Calculated properties

ordered TaSe0.75S1.25 (space group R3m, #160); DFT (LDA) (remark: doubtful: it includes the strain energy of another functional's geometry); E − E(Cm order, 58% unlike pairs): 1.665 meV per atom